ordered TaWS0.5Se3.5 (space group No. 6), substitutional In on the W site (next to 2 S and 4 Se), 1/8 substitution by r2SCAN+rVV10 → DOS near E_F (about ±0.4 eV) 0.368 states/eV per atom
Zr6MnBi2 (space group No. 189) by DFT (r2SCAN) → DOS near E_F (about ±0.4 eV) 0.725 states/eV per atom, spin polarisation of the electronic states near the Fermi level 4.50 %, largest on-site spin moment 3.083 μB
MoCoPt14 (space group No. 123), neutral Mo antisite on the Pt site (site 5 of 5), supercell size: 32 atoms by DFT (r2SCAN) → DOS near E_F (about ±0.4 eV) 0.932 states/eV per atom, spin polarisation of the electronic states near the Fermi level -3.27 %, net spin magnetization integrated over the cell 6.872 μB, largest on-site spin moment 2.347 μB
D022 TaAl3, substitutional Sn on the Ta site, 1/9 substitution by DFT (r2SCAN) → DOS near E_F (about ±0.4 eV) 0.269 states/eV per atom
PdNb2S6 (space group No. 12), substitutional N on the S site (site 1 of 3), 1/18 substitution by DFT (r2SCAN) → DOS near E_F (about ±0.4 eV) 0.203 states/eV per atom
Nb3Cr3C (space group No. 227), substitutional W on the Cr site (6-fold site), 1/12 substitution by DFT (r2SCAN) (remark: doubtful: the average over energy may be far from the value at the Fermi level itself, and can even change the other way) → DOS near E_F (about ±0.4 eV) 0.682 states/eV per atom
Mo2GaC MAX phase (space group P63/mmc), Nb substituting for Mo, 1 in 16 by r2SCAN+SOC → DOS near E_F (about ±0.4 eV) 0.554 states/eV per atom
Ag7Al (space group No. 2), neutral Ag vacancy (site 3 of 4), supercell size: 24 atoms by DFT (LDA) → DOS near E_F (about ±0.4 eV) 0.286 states/eV per atom
ordered W0.125Mo0.875 (space group No. 166), substitutional Nb on the Mo site (site 1 of 3), 1/28 substitution by MS-B86bl → DOS near E_F (about ±0.4 eV) 0.597 states/eV per atom
Ti2W2N3 (space group I4/mmm), P substituting for N (next to 4 Ti and 2 W), 1 in 15 by optPBE-vdW → DOS near E_F (about ±0.4 eV) 0.394 states/eV per atom
AuCu3Sn2Bi2 (space group No. 156) by optB88-vdW → DOS near E_F (about ±0.4 eV) 0.412 states/eV per atom
PuH3 (space group P63/mmc) by DFT (LDA) (remark: not the ground state) → DOS near E_F (about ±0.4 eV) 1.392 states/eV per atom, spin polarisation of the electronic states near the Fermi level 95.60 %, largest on-site spin moment 3.882 μB
Nb3Mo4 (space group R-3), W substituting for Nb, 1 in 12 by r2SCAN+SOC → DOS near E_F (about ±0.4 eV) 0.559 states/eV per atom
Ru2RhCo5 (space group No. 156) by v2-sregTM → DOS near E_F (about ±0.4 eV) 1.098 states/eV per atom, spin polarisation of the electronic states near the Fermi level -15.44 %, largest on-site spin moment 1.817 μB
AuNiSb (space group F-43m), neutral Sb vacancy, 24-atom cell by DFT-PBEsol → DOS near E_F (about ±0.4 eV) 0.631 states/eV per atom
Hf2TaSSe5, sheet by HISS (remark: doubtful) → DOS near E_F (about ±0.4 eV) 0.270 states/eV per atom
HfNb3C4 (space group Cmmm) by DFT (r2SCAN) → DOS near E_F (about ±0.4 eV) 0.322 states/eV per atom
Mo3IrPtAl3 (space group No. 146) by SCAN+rVV10 → DOS near E_F (about ±0.4 eV) 0.773 states/eV per atom
GaAl2C (space group No. 194) by hybrid DFT (HSE06) (remark: doubtful) → DOS near E_F (about ±0.4 eV) 0.149 states/eV per atom
Zn2PbSnTe4 (space group No. 10) by DFT (r2SCAN) → DOS near E_F (about ±0.4 eV) 0.219 states/eV per atom
Ti2Al (space group No. 139), neutral Al vacancy, supercell size: 27 atoms by hybrid DFT (HSE06) → DOS near E_F (about ±0.4 eV) 0.404 states/eV per atom
V6RhCu (space group No. 200), substitutional Pt on the Rh site, 1/4 substitution by DFT (r2SCAN) → DOS near E_F (about ±0.4 eV) 1.031 states/eV per atom
Pd2AsTe (space group No. 14) by MS-PBEl → DOS near E_F (about ±0.4 eV) 0.464 states/eV per atom
Cu11In9 (space group P2/m) by DFT-PBEsol → DOS near E_F (about ±0.4 eV) 0.254 states/eV per atom
TaMoS2Te2 (space group Pm), neutral Mo interstitial, 24-atom cell by DFT (r2SCAN) (remark: doubtful: the cells may differ in a second way, such as a distortion that only some of them made, so their differences needn't come from the stated change) → DOS near E_F (about ±0.4 eV) 0.376 states/eV per atom
Ba4PdSeI2 (space group No. 10), neutral Se antisite on the I site (site 1 of 2), supercell size: 32 atoms by DFT (r2SCAN) → DOS near E_F (about ±0.4 eV) 0.641 states/eV per atom
Ti3Pt2Si3 (space group No. 63), substitutional Nb on the Ti site (15-fold site), 1/18 substitution by DFT-PBEsol → DOS near E_F (about ±0.4 eV) 0.570 states/eV per atom
YSc2PtGa3Ge2 (space group No. 38), neutral interstitial H, supercell size: 36 atoms by DFT-PBEsol → DOS near E_F (about ±0.4 eV) 0.410 states/eV per atom
LaCuO3 (space group No. 167) by vdW-DF → DOS near E_F (about ±0.4 eV) 0.318 states/eV per atom
Cu3Au-type NbIr3 by DFT (r2SCAN) → DOS near E_F (about ±0.4 eV) 0.387 states/eV per atom
V18CuNi2P3 (space group P3) by DFT-PBEsol → DOS near E_F (about ±0.4 eV) 1.106 states/eV per atom, formation energy referenced to the P3 phases of V6NiP and V6CuP -1.111 meV/atom
theta-TaN (space group P-6m2), H substituting for N, 1 in 18 by r2SCAN+rVV10 → DOS near E_F (about ±0.4 eV) 0.206 states/eV per atom